Simulation summary

## Tl2Zn3Se4 [P-4m2]
r2SCAN+rVV10 results
formation energy per atom: -0.66 eV per atom